Computed values

Formula; Symmetry; Case; lab value; Functional; Remark; Result
Hf₂Rh₂In (101); P4/mbm, No. 127; t_film = 10.3 Å; -; r2SCAN; -; calculated bandgap 0.00 eV
HfZrSn₂S₈; P2/m, No. 10; neutral tin vacancy (site 2 of 2), 24-site supercell; -; r2SCAN+D3(BJ); -; "mean radial shift ⟨Δr⟩ of the defect's first neighbours (negative if inward) -0.255 Å; max. displacement of host atoms 0.747 Å"
Y4HfZrAs5P; Cm; -; -; r2SCAN; -; "density of electronic states g(E) within roughly 0.4 eV on either side of the Fermi level 0.276 states/eV per atom; mixing enthalpy with respect to Cm Y₄Hf₂As₅P and Cm Y₄Zr₂As₅P -0.170 meV atom⁻¹"
CuClI; C2/m; sheet, 1 layer; -; r2SCAN+D3(BJ); doubtful; electron work function 5.84 eV
IrRh4; I4/m; (110) surface, 8.5 Å film; -; r2SCAN; -; electron work function 4.62 eV
ReO3-type AlF₃; -; substitutional gallium impurity at the aluminum site, on 1 of 16 sublattice sites; undoped AlF3 (R-3c): band gap 11.0 eV (approximate value); GW (G0W0@r2SCAN); -; "calculated widest gap in the density of states around E_F 12.44 eV; calculated energy gap between occupied and unoccupied states 12.44 eV"
IrCo₅Ni (100); I4mm, No. 107; t_film = 3.8 Å; -; PBEsol; -; net magnetic moment μ 1.42 μ_B/atom
ScHfP₂ (110); I4₁/amd, No. 141; t_film = 9.2 Å; -; r2SCAN+SOC; -; surface energy per unit area 1.69 J/m^2